Computed values

I4/mmm Cs2HgO2(001) on P42/mnm SnO2(100) / r2SCAN+rVV10 with HSE06 band edges / valence band offset of the film with respect to the substrate: 2.59 eV / conduction band offset of the film with respect to the substrate: 3.14 eV
F-43m CdSe(110) on Fm-3m PbTe(100) / r2SCAN+rVV10 with HSE06 band edges / valence band offset of the film with respect to the substrate: -0.903 eV / conduction band offset of the film with respect to the substrate: 0.102 eV
Immm RbO(011) on P63mc ZnO(11-20) / r2SCAN+rVV10 with HSE06 band edges / valence band offset of the film with respect to the substrate: 1.82 eV / conduction band offset of the film with respect to the substrate: 2.79 eV
P63mc AlN(10-10) on P213 RuGe(100) / r2SCAN+rVV10 with HSE06 band edges / valence band offset of the film with respect to the substrate: -2.51 eV / conduction band offset of the film with respect to the substrate: 2.58 eV
lead selenide (100)/tetracalcium trialuminate (100) heterojunction / r2SCAN+rVV10 with HSE06 band edges / valence band offset of the film with respect to the substrate: 2.73 eV / conduction band offset of the film with respect to the substrate: -2.56 eV
P-3m1 Nd2O2Se(01-11) on Pbca PdS2(001) / r2SCAN+rVV10 with HSE06 band edges (remark: 4f levels left out) / valence band offset of the film with respect to the substrate: 0.0736 eV / conduction band offset of the film with respect to the substrate: 2.15 eV
scandium oxysulfide (0001)/Mg₃Nb₆O₁₁(0001) heterojunction / r2SCAN+rVV10 with HSE06 band edges / valence band offset of the film with respect to the substrate: -2.60 eV / conduction band offset of the film with respect to the substrate: -0.539 eV
GST(0001)/RbDyS₂(0001) heterojunction / r2SCAN+rVV10 with HSE06 band edges (remark: 4f levels left out) / valence band offset of the film with respect to the substrate: -0.00610 eV / conduction band offset of the film with respect to the substrate: -2.81 eV
lanthanum nitride (100)/hexagonal molybdenum disulfide (0001) heterojunction / r2SCAN+rVV10 with HSE06 band edges / valence band offset of the film with respect to the substrate: 0.623 eV / conduction band offset of the film with respect to the substrate: -0.181 eV
lithium peroxide (0001)/cadmium germanium arsenide (100) heterojunction / r2SCAN+rVV10 with HSE06 band edges / valence band offset of the film with respect to the substrate: -0.660 eV / conduction band offset of the film with respect to the substrate: 3.25 eV
Pm-3m CsBr(110) on P-3m1 TiS2(0001) / r2SCAN+rVV10 with HSE06 band edges / valence band offset of the film with respect to the substrate: -0.371 eV / conduction band offset of the film with respect to the substrate: 4.58 eV
cubic zinc sulfide (110)/tetragonal lead titanate (100) heterojunction / r2SCAN+rVV10 with HSE06 band edges / valence band offset of the film with respect to the substrate: 0.568 eV / conduction band offset of the film with respect to the substrate: 1.11 eV
Pnma Sr2Ge(001) on Fm-3m LiI(100) / r2SCAN+rVV10 with HSE06 band edges / valence band offset of the film with respect to the substrate: 3.21 eV / conduction band offset of the film with respect to the substrate: -0.973 eV
Fm-3m NaF(100) on P63/mmc BN(0001), fit 2 / r2SCAN+rVV10 with HSE06 band edges / valence band offset of the film with respect to the substrate: -1.97 eV / conduction band offset of the film with respect to the substrate: 1.35 eV
copper tantalum selenide (110)/copper germanium selenide (010) heterojunction / r2SCAN+rVV10 with HSE06 band edges / valence band offset of the film with respect to the substrate: -0.0917 eV / conduction band offset of the film with respect to the substrate: 1.82 eV
BST50(100) [perovskite (110)]/lanthanum hafnate (110) heterojunction / r2SCAN+rVV10 with HSE06 band edges / valence band offset of the film with respect to the substrate: 0.737 eV / conduction band offset of the film with respect to the substrate: -1.86 eV
calcium fluoride (110)/thorium oxytelluride (001) heterojunction / r2SCAN+rVV10 with HSE06 band edges / valence band offset of the film with respect to the substrate: -3.61 eV / conduction band offset of the film with respect to the substrate: 5.34 eV
F-43m ZnSe(110) on P-4m2 InGaAs2(112) [zincblende (110)] / r2SCAN+rVV10 with HSE06 band edges / valence band offset of the film with respect to the substrate: -0.964 eV / conduction band offset of the film with respect to the substrate: 0.819 eV
lanthanum oxyselenide (0001)/KLaO₂(0001) heterojunction / r2SCAN+rVV10 with HSE06 band edges / valence band offset of the film with respect to the substrate: -1.82 eV / conduction band offset of the film with respect to the substrate: -3.68 eV
KTbS₂(101̄4)/barium hexafluorotitanate (011̄2) heterojunction / r2SCAN+rVV10 with HSE06 band edges (remark: 4f levels left out) / valence band offset of the film with respect to the substrate: 4.89 eV / conduction band offset of the film with respect to the substrate: 1.39 eV
I-42d MgGeAs2(110) on I-42d CuInSe2(110) / r2SCAN+rVV10 with HSE06 band edges / valence band offset of the film with respect to the substrate: 0.0722 eV / conduction band offset of the film with respect to the substrate: 0.844 eV
copper scandium oxide (101̄0)/CuRhO₂(101̄1) heterojunction, coincidence cell 2 / r2SCAN+rVV10 with HSE06 band edges / valence band offset of the film with respect to the substrate: -0.204 eV / conduction band offset of the film with respect to the substrate: 1.16 eV
zinc selenide (110)/lithium zinc phosphide (110) heterojunction / r2SCAN+rVV10 with HSE06 band edges / valence band offset of the film with respect to the substrate: -0.911 eV / conduction band offset of the film with respect to the substrate: -0.422 eV
F-43m SiC(110) on R3m GeTe(11-20) / r2SCAN+rVV10 with HSE06 band edges / valence band offset of the film with respect to the substrate: -1.16 eV / conduction band offset of the film with respect to the substrate: 0.353 eV